Simulation summary

Formula & Space group & Functional & Remark & Result \\
\hline
KGe$_3$AsP$_2$(001) surface & Pnma, no. 62 & r2SCAN+rVV10 & - & IP 3.24 eV \\
Gd$_3$Rh$_2$Tl$_3$(10$\bar{1}$0) surface & P$\bar{6}$2m, no. 189 & r2SCAN meta-GGA & - & adsorption energy E$_{ads}$ of H at the r2SCAN level -0.49 eV; adsorption energy of CH$_3$ calculated with the r²SCAN functional 0.16 eV; ΔE(H*) − ΔE(CH$_3$*) computed with r2SCAN -0.65 eV \\
Sr7MgSn8F48 & Fm-3m & r2SCAN0 & - & calculated E$_g$ 9.39 eV \\
Hf$_5$ZrON$_4$ & Cm, no. 8 & r2SCAN meta-GGA & - & formation energy from the elements -1.85 eV/atom \\
Hg2InSb5 & Cm & r2SCAN meta-GGA & - & formation energy from the elements 0.14 eV/atom \\
GaMo$_4$Se$_4$S$_4$ & F$\bar{4}$3m, no. 216 & r2SCAN meta-GGA & the magnetic order is undecided & max. atomic moment 0.18 μB; saturation magnetization 0.05 T; min(E$_{non}$-FM) − E$_{FM}$ 0.0 meV per magnetic atom \\
ZnGa$_2$SiSb$_4$ & I$\bar{4}$2m, no. 121 & HSE06 hybrid DFT & - & calculated direct band gap 1.12 eV; calculated band gap with SOC 0.79 eV \\
antiperovskite Ni$_3$CuN & - & r2SCAN meta-GGA & - & formation energy from the elements -0.02 eV/atom \\
LaNd3Ga4O12 & Pm & r2SCAN meta-GGA & - & bulk modulus B 184 GPa \\
Al7W12MoO48 & P1 & r2SCAN meta-GGA & the magnetic order is undecided & net magnetization 0.04 Bohr magnetons per atom \\
NaCdBi(013) surface & Pnma, no. 62 & r2SCAN+rVV10 & - & electron work function 3.91 eV \\
Ba$_2$CaTi$_3$O$_9$(001) surface & P4/mmm, no. 123 & band alignment (HSE06, as a correction to r2SCAN+rVV10) & from the mean of two faces 3.3 eV apart; about 1.8 eV less on a face of like energy; the crystal distorts in a learned potential & conduction-band discontinuity with respect to GaAs (HSE06 hybrid functional, lowest-energy surface) 1.91 eV \\